First-principles data

C12H32Er2O22 (P-1) by HSE06 (remark: 4f levels left out) => calculated Eg^dir 7.06 eV